Computed values

r2SCAN run on tetragonal ScNi2Au in P4/mmm finished: density of states at the Fermi energy = 0.20 per eV per atom
r2SCAN run on orthorhombic V2PdN in Pmmn finished: density of states at the Fermi energy = 0.79 per eV per atom